Within HSE06+D3, wurtzite BeS in P63mc is found to have a total magnetic moment per atom of 0.00 μB per atom. Within DFT-r2SCAN, tetragonal CsPr$_{3}$Ru$_{6}$Ir$_{2}$Si$_{6}$As$_{2}$ in P-4m2 (remark: 4f moments left out) is found to have a total magnetic moment per atom of 0.00 μB per atom. Within r²SCAN+rVV10, Na2Pd5SiI2Br2 in I4/mmm is found to have a total magnetic moment per atom of 0.00 μB per atom. spinel CdAl$_{2}$O$_{4}$ in Fd-3m was studied in DFT-HSE06, where its total magnetic moment per atom equals 0.00 μB per atom. Within r²SCAN+rVV10, monoclinic MgSn$_{2}$Se$_{5}$ in P2/c is found to have a total magnetic moment per atom of 0.00 μB per atom. tetragonal NaBa$_{5}$As$_{2}$O in I4/mcm was studied in r²SCAN+rVV10 (remark: the magnetic order is undecided), where its total magnetic moment per atom equals 0.10 μB per atom. tetragonal Ni$_{8}$HgCdZn$_{5}$Al$_{2}$ in I4mm was studied in DFT-r2SCAN, where its total magnetic moment per atom equals 0.00 μB per atom. Within r²SCANh, monoclinic Bi$_{2}$Ti$_{5}$Sn$_{17}$O$_{48}$ in C2 is found to have a total magnetic moment per atom of 0.00 μB per atom. Within DFT-HSE06, Hg5Ga2Se8 in P-4 is found to have a total magnetic moment per atom of 0.00 μB per atom. Within DFT-HSE06, Cd2(PO4)F in Pnnm is found to have a total magnetic moment per atom of 0.00 μB per atom. Within DFT-r2SCAN, cubic MnAs in F-43m is found to have a total magnetic moment per atom of 2.00 μB per atom. When MnAs (NiAs type, P63/mmc) is measured, the saturation moment per atom is 1.7 μB (0 K). Within DFT-r2SCAN, Pt2Zr5N4 in P-3m1 is found to have a total magnetic moment per atom of 0.00 μB per atom. Within DFT-r2SCAN, hexagonal HgMo$_{7}$Si$_{14}$N$_{28}$ in P-6 is found to have a total magnetic moment per atom of 0.00 μB per atom. tetragonal Th$_{4}$Fe$_{4}$AlSi$_{3}$ in P4mm was studied in DFT-r2SCAN, where its total magnetic moment per atom equals 0.00 μB per atom. Within DFT-r2SCAN, tetragonal CrNb$_{2}$O$_{3}$ in P4/mmm is found to have a total magnetic moment per atom of 0.00 μB per atom. Within DFT-HSE06, monoclinic MgNiIr$_{5}$CdB$_{2}$ in P2/m is found to have a total magnetic moment per atom of 0.00 μB per atom. Within DFT-r2SCAN, trigonal Ca$_{2}$BeZn$_{3}$P$_{4}$ in P-3m1 is found to have a total magnetic moment per atom of 0.00 μB per atom. Pt2AgAu3 in Amm2 was studied in DFT-r2SCAN, where its total magnetic moment per atom equals 0.00 μB per atom. Within DFT-r2SCAN, triclinic BaPd$_{2}$Pt$_{6}$HgSi$_{8}$ in P1 is found to have a total magnetic moment per atom of 0.00 μB per atom. Within r²SCAN+rVV10, TbIrSe3 in Cmcm (remark: 4f moments left out) is found to have a total magnetic moment per atom of 0.00 μB per atom. MgInSi2Te6 in R3 was studied in r²SCAN+rVV10, where its total magnetic moment per atom equals 0.00 μB per atom. rhombohedral Sn$_{14}$Te$_{13}$S in R-3 was studied in HSEsol, where its total magnetic moment per atom equals 0.00 μB per atom. cubic As$_{2}$S$_{9}$ in I2$_{1}$3 was studied in rev-vdW-DF2, where its total magnetic moment per atom equals 0.00 μB per atom. Ni2IrPd7 in P4/mmm was studied in DFT-r2SCAN, where its total magnetic moment per atom equals 0.16 μB per atom. Within r²SCAN+rVV10, triclinic K$_{2}$BiTeS in P-1 is found to have a total magnetic moment per atom of 0.00 μB per atom. Within r²SCAN+U+rVV10, monoclinic Na$_{3}$Ni$_{2}$TaO$_{6}$ in C2/m (remark: the magnetic order is undecided) is found to have a total magnetic moment per atom of 0.33 μB per atom. Within DFT-r2SCAN, HfNTe in P2/c is found to have a total magnetic moment per atom of 0.00 μB per atom. Within DFT-r2SCAN, tetragonal Be$_{4}$ThN$_{4}$ in I4$_{1}$/amd is found to have a total magnetic moment per atom of 0.00 μB per atom. monoclinic Sr$_{3}$Ge$_{2}$Sb$_{4}$ in P2$_{1}$/c was studied in r²SCANh, where its total magnetic moment per atom equals 0.00 μB per atom. trigonal LiMn$_{3}$Nb$_{8}$O$_{16}$ in P3m1 was studied in DFT-r2SCAN (remark: the magnetic order is undecided), where its total magnetic moment per atom equals 0.18 μB per atom. Within r²SCAN+U, LiGdMg2Mo6O16 in P3m1 (remark: the magnetic order is undecided) is found to have a total magnetic moment per atom of 0.27 μB per atom. orthorhombic SrCa$_{2}$SnTe$_{4}$ in Fmm2 was studied in DFT-r2SCAN, where its total magnetic moment per atom equals 0.00 μB per atom.